1. As4 Sn1 Sr3 in Pnma, selenium atom occupying an arsenic lattice site, site 4c at 0.18 0.25 0.79, in the growth that favours it most: r2SCAN+rVV10 with HSE06 band edges (remark: further charges may be stable) defect formation energy at mid-gap 0.94 eV
2. zinc-blende InP in F-43m, barium atom occupying an indium lattice site: r2SCAN+rVV10 with HSE06 band edges (+1/0) thermodynamic transition level above the valence band edge 0.41 eV, (+1/0) thermodynamic transition level below the conduction band edge 1.00 eV, (0/−1) thermodynamic transition level above the valence band edge 0.80 eV, (0/−1) thermodynamic transition level below the conduction band edge 0.61 eV
3. Ag5 Cs1 Te3 in P42/mnm, neodymium atom occupying a silver lattice site, site 4g at 0.18 0.82 0, in the growth that favours it most: r2SCAN+rVV10 with HSE06 band edges (remark: further charges may be stable) defect formation energy ΔH_D,q (q = +2, E_F = E_V) 1.05 eV, defect formation energy ΔH_D,q (q = +1, E_F = E_V) 1.53 eV, defect formation energy ΔH_D,q (q = 0, E_F = E_V) 2.04 eV
4. Cu1 In1 Se3 Zr1 in Cmcm, selenium-site vacancy, site 8f at 0 0.37 0.05: HSE06 hybrid DFT (remark: further charges may be stable) (+2/0) thermodynamic transition level above the valence band edge 0.56 eV, (+2/0) thermodynamic transition level below the conduction band edge 0.23 eV
5. FePd5 in Cmmm, (110) surface, ending in half a plane of Fe over Pd: r2SCAN meta-GGA specific surface energy 1.95 J m-2
6. In1 O6 Ru2(20-21) surface in P-3m1, outermost layer 4 O, subsurface Ru2O2: r2SCAN meta-GGA direction-averaged surface stress (tensile positive) 0.5 N/m
7. Ir1 Sb2 Sc6(0001) surface in P-62m, outermost layer Sc3Sb2, subsurface Sc3Ir: r2SCAN meta-GGA work function Φ 3.47 eV
8. Cs1 Dy1 S4 in P4/nbm, nitrogen atom occupying a sulfur lattice site: r2SCAN+rVV10 with HSE06 band edges (remark: further charges may be stable) ZPL (e⁻ capture at q = 0) 1.30 eV, reorganization energy for electron capture by the q = 0 defect 0.44 eV, average phonon energy for electron capture in charge state 0 45 meV, Huang–Rhys factor S (lower bound, electron capture, q = 0) 9.9, classical ΔE_b for nonradiative electron capture at charge 0 0.41 eV, luminescence band maximum for radiative capture of an electron by the defect with charge 0 0.85 eV
9. Fe5 O7 in Cm: r2SCAN+U formation energy per atom -1.54 eV/atom
10. Cd1 Cu2 Se2 Si1 Te2 in Fmm2, phosphorus atom occupying a silicon lattice site, in the growth that favours it most: r2SCAN+rVV10 with HSE06 band edges defect formation energy ΔH_D,q (q = +1, E_F = E_V) 0.99 eV, defect formation energy ΔH_D,q (q = 0, E_F = E_V) 1.73 eV, defect formation energy ΔH_D,q (q = -1, E_F = E_V) 2.71 eV
11. Cr1 La3 O6 S3 W1 in P63/m: r2SCAN meta-GGA formation energy per atom -2.82 eV/atom
12. Li1 Nb10 O18(001) surface in P21/c, outermost layer half a layer of O, subsurface O, Nb, half a layer of O, Nb, 2 O, Nb, O, O, O, Nb, O, Nb, Li, Nb, O, Nb, O, O, O, Nb, 2 O, Nb and 2 O: r2SCAN meta-GGA Δz of surface O (positive away from the slab center) -0.03 Å
13. Bi2 O7 Te2(001) surface in C2/m, outermost layer half a layer of O, subsurface Te, from the bulk band edges: r2SCAN meta-GGA ionization potential (IP) 5.32 eV
14. Cu2 Hg1 Se2 Si1 Te2 in C2, copper-site vacancy: r2SCAN+rVV10 with HSE06 band edges (0/−1) thermodynamic transition level above the valence band edge 0.02 eV, (0/−1) thermodynamic transition level below the conduction band edge 0.82 eV
15. CuAu-ordered GaAs0.5P0.5 in P-4m2, carbon atom occupying an arsenic lattice site: r2SCAN with HSE06 band edges (0/−1) thermodynamic transition level above the valence band edge 0.03 eV, (0/−1) thermodynamic transition level below the conduction band edge 1.86 eV
16. Lu1 Pt2 Si1 in Pnma, dilute Cu dopant: r2SCAN meta-GGA (remark: it replaces Si; with a chemical potential of -1.17 eV for the replaced atom) enthalpy of dissolution of the solute from its elemental form 0.27 eV